Computed values

According to r2SCAN, TaMoB (Cmcm, #63) has an adsorption energy of H2O by r2SCAN of -0.99 eV, an adsorption energy of NH3 by r2SCAN of -1.35 eV and an adsorption energy of H2O less that of NH3 by r2SCAN of 0.356 eV.

At the HSE06, of the electrons alone, at long wavelengths level, TeSO4 (Cc, #9) shows a birefringence of 0.261 and a refractive index of 1.902.

At the r2SCAN level, Nb2PdIn (I4/mmm, #139) shows a density of 9.62 g/cm³, a cohesive energy of 5.07 eV/atom and a states at Fermi level of 0.635 per eV per atom.

At the r²SCAN+U level, Cr4Sn3(CPO4)(PO4)7 (Cm) shows a formation energy of -2.13 eV per atom.

At the r²SCANh level, Mg4TeSe3 (R-3m) shows a calculated band gap of 1.49 eV.

According to DD-r²SCANH with spin-orbit coupling, Ca2HgSe3 (C2/c, #15) has a calculated band gap of 1.26 eV.

According to RPBE, the (001) surface of CoIn3 (P42/mnm) (no spin) has a surface energy of 0.58 J/m².

At the r²SCAN+rVV10 level, La4Ni2Ru (I-42d, #122) shows a formation energy of -0.23 eV per atom.

At the r2SCAN level, RaMn2P2 (I4/mmm, #139) shows a magnetic moment of 0.00 μB per atom.

At the RPBE level, eta-carbide W3Fe3C (111) (remark: on the WFe side of (111), C nearest to Fe and W, O to Fe, at a higher saddle than the lowest, with the bond at 1.23 Å) shows a transition-state energy for splitting CO in RPBE of -1.22 eV.

At the r²SCAN+rVV10 level, Na2Sn2Se3 (P21/c, #14) shows a magnetic moment of 0.00 μB per atom.

According to the study of adsorption in HSE06+D4 (starting from r²SCAN's structures), the (001) surface of KAu3Sn3 (Pmmn) has an adsorption energy of H by HSE06+D4 of -0.12 eV.

At the r2SCAN level, InPO4·H2O (P-1, #2) shows a depth of the self-trapped hole's level of 2.51 eV and a hole self-trapping energy of 1.07 eV.

According to r2SCAN, triclinic copper(II) tungstate (001) has an ionization energy of 6.93 eV.

At the RPBE level, Cu3PdO6 (001) (P2/m, #10) (slab: large) shows an adsorption energy of OH by RPBE of 1.37 eV, an adsorption energy of OOH by RPBE of 4.27 eV and an adsorption energy of OH less that of OOH by RPBE of -2.897 eV.

According to HSE06, Li2Ge2O5 (lithium digermanate) (Ccc2, #37) has a magnetic moment of 0.00 μB per atom.